Simulation summary

DFT-PBEsol run on tetragonal strontium hafnium oxide SrHfO3 (I4/mcm, #140), on the lattice of SrTiO3 finished: mean nearest-neighbor separation = 2.070 Å, average Hf-site bond length (6 nearest neighbors) = 1.988 Å
DFT-PBEsol run on PtGe (R3m), on the lattice of SnGe finished: mean nearest-neighbor separation = 2.471 Å, average Pt-site bond length (4 nearest neighbors) = 2.549 Å
DFT-PBEsol run on Cu3TaSe2S2 (Cmm2), +2% biaxial strain in the (001) plane, other dimensions held finished: mean nearest-neighbor separation = 2.350 Å, min. Se–1NN distance = 2.437 Å, d_max from Se to its first coordination shell = 2.487 Å
DFT-PBEsol run on orthorhombic strontium lead titanium oxide SrPbTi2O6 (Amm2, #38), -3% biaxial strain in the (001) plane, other dimensions held finished: mean nearest-neighbor separation = 2.000 Å, min. Pb–1NN distance = 2.507 Å, d_max from Pb to its first coordination shell = 2.518 Å
DFT-PBEsol run on rhombohedral copper silver bromide CuAgBr2 (R3m, #160), -3% uniaxial strain along [0001], other dimensions held finished: mean nearest-neighbor separation = 2.459 Å, min. Cu–1NN distance = 2.411 Å, d_max from Cu to its first coordination shell = 2.432 Å
DFT-PBE run on triclinic SnMg4GeSi2N8 (P1, #1), +2.25% uniaxial strain along [100], other dimensions held finished: mean nearest-neighbor separation = 1.888 Å, min. Sn–1NN distance = 2.043 Å, d_max from Sn to its first coordination shell = 2.093 Å
DFT-PBEsol run on Nb2O5 (Cmmm), +2% uniaxial strain along [001], other dimensions held finished: mean nearest-neighbor separation = 1.941 Å, min. Nb–1NN distance = 1.898 Å, d_max from Nb to its first coordination shell = 2.208 Å
DFT-PBEsol run on monoclinic cadmium zinc molybdenum oxide CdZnMo2O8 (P2, #3), +1.6% biaxial strain in the (100) plane, other dimensions held finished: mean nearest-neighbor separation = 1.874 Å, min. Zn–1NN distance = 2.003 Å, d_max from Zn to its first coordination shell = 2.446 Å
DFT-PBE run on tetragonal lead zirconium titanium oxide Pb2ZrTiO6 (P4mm, #99) finished: mean nearest-neighbor separation = 2.047 Å, a-axis length = 5.672 Å, c = 4.434 Å, minimum distance from Pb to any other atom = 2.534 Å
PBE+D3(BJ) run on hexagonal niobium tungsten selenide NbWSe4 (P-6m2, #187), on the lattice of NbWS4 finished: mean nearest-neighbor separation = 2.525 Å, average Se-site bond length (3 nearest neighbors) = 2.525 Å
DFT-PBE run on rhombohedral indium scandium oxide In3ScO6 (R3, #146), +1.5% shear strain between [1-100] and [11-20] finished: mean nearest-neighbor separation = 2.118 Å, min. O–1NN distance = 2.079 Å, d_max from O to its first coordination shell = 2.304 Å
DFT (LDA) run on tin sulfide SnS2, nanosheet, on the lattice of WS2 finished: mean nearest-neighbor separation = 2.529 Å, vertical distance between the top and bottom atoms = 3.539 Å, average Sn-site bond length (6 nearest neighbors) = 2.529 Å
DFT-PBEsol run on orthorhombic tantalum niobium carbide TaNb5C6 (Pmm2, #25), on the lattice of TaNb5N6 finished: mean nearest-neighbor separation = 2.215 Å, average C-site bond length (6 nearest neighbors) = 2.216 Å
DFT-PBEsol run on CoIrPt2CuAl5 (Pm), on the lattice of CoIrNi2CuAl5 finished: mean nearest-neighbor separation = 2.468 Å, average Pt-site bond length (8 nearest neighbors) = 2.562 Å
DFT-PBEsol run on In3SbBi2 (Pmm2), +2% biaxial strain in the (001) plane, other dimensions held finished: mean nearest-neighbor separation = 3.077 Å, min. Sb–1NN distance = 3.048 Å, d_max from Sb to its first coordination shell = 3.051 Å
DFT-PBE run on NaLiV4O8 (F-43m), on the lattice of NaLiTi4O8 finished: mean nearest-neighbor separation = 2.025 Å, average V-site bond length (6 nearest neighbors) = 2.016 Å
DFT-PBE run on tungsten molybdenum sulfide WMoS4, nanosheet, +1% biaxial strain in its plane finished: mean nearest-neighbor separation = 2.421 Å, vertical distance between the top and bottom atoms = 3.114 Å, min. Mo–1NN distance = 2.423 Å, d_max from Mo to its first coordination shell = 2.430 Å
DFT-PBE run on cubic InP (F-43m, #216), +1% biaxial strain in the (001) plane, other dimensions held finished: mean nearest-neighbor separation = 2.597 Å, min. In–1NN distance = 2.597 Å, d_max from In to its first coordination shell = 2.597 Å
DFT-PBE run on monoclinic scandium indium aluminum nitride ScInAl2N4 (Pm, #6), on the lattice of ScGaAl2N4 finished: mean nearest-neighbor separation = 1.908 Å, average In-site bond length (4 nearest neighbors) = 2.112 Å
DFT-PBE run on Al2O3 (R3m), -3% biaxial strain in the (0001) plane, other dimensions held finished: mean nearest-neighbor separation = 1.847 Å, min. O–1NN distance = 1.703 Å, d_max from O to its first coordination shell = 1.979 Å
rVV10 run on orthorhombic tungsten molybdenum telluride WMoTe4 (Pmma, #51), +1% uniaxial strain along [001], other dimensions held finished: mean nearest-neighbor separation = 2.768 Å, min. Mo–1NN distance = 2.767 Å, d_max from Mo to its first coordination shell = 2.777 Å
DFT-PBE run on Ge3Si5 (P3m1), +3.6% shear strain between [1-100] and [11-20] finished: mean nearest-neighbor separation = 2.396 Å, min. Ge–1NN distance = 2.405 Å, d_max from Ge to its first coordination shell = 2.451 Å
DFT-PBEsol run on tetragonal barium manganese antimonide BaMnSb2 (I4/mmm, #139), +3% biaxial strain in the (001) plane, other dimensions held finished: mean nearest-neighbor separation = 3.049 Å, min. Mn–1NN distance = 2.717 Å, d_max from Mn to its first coordination shell = 2.717 Å
rev-vdW-DF2 run on InAlBN3 (P3m1), on the lattice of GaAlBN3 finished: mean nearest-neighbor separation = 1.767 Å, average In-site bond length (3 nearest neighbors) = 2.015 Å
DFT-PBE run on AgZn3 (P-6m2), +3.6% biaxial strain in the (0001) plane, other dimensions held finished: mean nearest-neighbor separation = 2.771 Å, min. Ag–1NN distance = 2.816 Å, d_max from Ag to its first coordination shell = 2.964 Å
DFT-PBE run on monoclinic CoSc3BC3 (Cm, #8), +1.5% uniaxial strain along [100], other dimensions held finished: mean nearest-neighbor separation = 1.885 Å, min. Co–1NN distance = 2.092 Å, d_max from Co to its first coordination shell = 2.212 Å
DFT (r2SCAN) run on monoclinic LuYSi2O7 (C2, #5), +1.6% uniaxial strain along [001], other dimensions held finished: mean nearest-neighbor separation = 1.743 Å, min. Y–1NN distance = 2.247 Å, d_max from Y to its first coordination shell = 2.357 Å
DFT-PBE run on ilmenite TiFeO3 (R-3), +3% biaxial strain in the (0001) plane, other dimensions held finished: mean nearest-neighbor separation = 1.970 Å, min. Ti–1NN distance = 1.931 Å, d_max from Ti to its first coordination shell = 2.141 Å
DFT-PBEsol run on A-type Lu2O3 (P-3m1), on the lattice of Y2O3 finished: mean nearest-neighbor separation = 2.255 Å, average Lu-site bond length (7 nearest neighbors) = 2.355 Å
DFT (r2SCAN) run on Y2ScGaN4 (R-3m), -4.5% uniaxial strain along [1-100], other dimensions held finished: mean nearest-neighbor separation = 2.208 Å, min. Y–1NN distance = 2.319 Å, d_max from Y to its first coordination shell = 2.369 Å
DFT-PBE run on rhombohedral tantalum niobium carbide TaNbC2 (R-3m, #166), on the lattice of HfNbC2 finished: mean nearest-neighbor separation = 2.276 Å, average Ta-site bond length (6 nearest neighbors) = 2.270 Å
DFT (r2SCAN) run on orthorhombic Y-Ga compound Y3Ga8 (Immm, #71), on the lattice of Ca3Ga8 finished: mean nearest-neighbor separation = 2.690 Å, mean first-shell distance ⟨R⟩ for the Y site = 3.301 Å